* bare W(110), AlCl3 adsorbed on a full inhibitor layer of (dimethylamino)trimethylsilane (bound by SiMe3(NMe2) → SiC5H14N* + ½ H2; 2.0 per nm²), less one molecule per cell,, 1.48 nm² cell: r2SCAN+rVV10 shortest adsorbate–surface Cl–W distance (Cl of the adsorbate, W of the surface) 2.59 angstrom, shortest adsorbate–surface Al–W distance (Al of the adsorbate, W of the surface) 2.65 angstrom, height of the precursor's Al relative to the undisturbed layer's topmost non-H atom -2.5 angstrom, Bader charge of the adsorbate -0.43 e